Ba$_3$I$_2$O$_5$Sc$_2$ in I4/mmm was studied in r2SCAN meta-GGA, where its high-frequency dielectric constant equals 4.06, its frequency of the lowest Γ-point optical mode equals 42 1/cm and its frequency of the highest optical mode at the Γ point (LO–TO splitting included) equals 792 1/cm.
F$_3$LiPb in Pm$\bar{3}$m was studied in r2SCAN meta-GGA, where its high-frequency dielectric constant equals 3.50, its frequency of the lowest Γ-point optical mode equals -85 1/cm and its frequency of the highest optical mode at the Γ point (LO–TO splitting included) equals 532 1/cm.
Within r2SCAN meta-GGA, CuIKr in P4/nmm is found to have a high-frequency dielectric constant of 3.48.